[r²SCAN] Zr5CuSn3 (P63/mcm), neutral tin monovacancy (V_Sn), 36-atom cell, μi = μi(pure element): E_f = 4.05 eV
[MACE-MPA-0 (machine-learned potential)] Ti4Co7Ge6 (Im-3m), neutral titanium monovacancy (V_Ti), 34-atom cell, μi = μi(pure element): E_f = 2.72 eV
[GGA-PBEsol] TaSiAs (P4/nmm), neutral hydrogen in an interstitial position (H_i), 24-atom cell, μi = μi(pure element) (remark: doubtful: it includes the strain energy of another functional's geometry): E_f = 1.06 eV
[GGA-PBE] Cd2Zn5O7 (R3m), neutral O vacancy (site 6 of 7), 42-atom cell, from the pure elements: E_f = 3.20 eV
[PBEsol+D3] GaAlPSb (Cm), neutral phosphorus-on-antimony antisite (P_Sb), -1.5% biaxial strain in the (10-10) plane of the ordered structure, 36-atom supercell, referenced to the pure elements (remark: doubtful: it includes the strain energy of another functional's geometry): E_f = -0.93 eV
[GGA-PBEsol] LaYO3 (lanthanum yttrium oxide) (P3m1), neutral lanthanum monovacancy (V_La), +2% biaxial (0001) strain, 30-atom supercell, elemental reference states: E_f = 12.62 eV
[r²SCAN] AuCrS2 (R-3m), neutral carbon in an interstitial position (C_i), 32-atom cell, μi = μi(pure element) (remark: doubtful: it includes the strain energy of another functional's geometry): E_f = 4.63 eV
[PET-OMat-S (machine-learned potential)] In2PSb (P3m1), neutral indium monovacancy (V_In) (next to 1 P and 3 Sb), 36-atom cell, μi = μi(pure element): E_f = 1.83 eV